First-principles data

formula  space group  case  theory  remark  calculated band-gap energy [eV]
monoclinic In3Al2PSb4  C2, No. 5  biaxially strained by -1.5% in the (001) plane  GW (G₀W₀@r2SCAN)  -  1.39
SrNiS2O  Cmcm  -  HISS+SOC  doubtful: it relaxed to a cell whose proportions differ from the given one's by over 8%  1.54
hexagonal WTa3Te8  P-6m2, No. 187  -  rev-vdW-DF2  -  0.00
C2H2N6O4  P21/c  at 4.5 GPa  DD-RSH-CAM  -  6.68
monoclinic Pd3Ni2  C2/c, No. 15  nonmagnetic calculation  HSE06  -  0.00
tetragonal WCoNi2Al4  P4/mmm, No. 123  -  HSE06  -  0.00
MgAl2O4 spinel  Fd-3m, No. 227  [111] axis strained by +1.5%, remaining dimensions unchanged  HSE06  -  7.00
monoclinic Au2ZnSiS2Te2  C2, No. 5  -  PBEsol+D3(BJ)  -  1.32
monoclinic Rb3KCu2Sb2  Pm, No. 6  -  HSE06  -  1.74
tetragonal Hf2GeSiO8  I-4, No. 82  biaxially strained by +0.5% in the (001) plane  HSE06@PBE  -  6.52
orthorhombic HfZr6In  Amm2, No. 38  +1.6% [001] uniaxial strain  HSE06  -  0.00
rhombohedral SnGe3Si10  R3m, No. 160  -  PBEsol  -  0.00
Ag2InF5  Cmcm  -0.5% biaxial strain in the (010) plane  evGW0@r2SCAN  -  4.19
hexagonal FeAl5  P-62m, No. 189  -  PBEsol+DMFT  -  0.00
D019 WCo3  P63/mmc  +1.6% biaxial strain in the (10-10) plane, other dimensions held  HSE06  -  0.00
C4H4FN3O  P21/c  -  DD-r2SCANH  -  5.98